First-principles data

Calculations on GeH4 adsorbed on bare Mo(110) (coverage 0.89 per nm², reacted: split into GeH (on Mo) and 3 × H (on Mo), 3 Ge-H bonds opened) with RPBE yield a shortest bond from adsorbate Ge to surface Mo of 2.54 angstrom.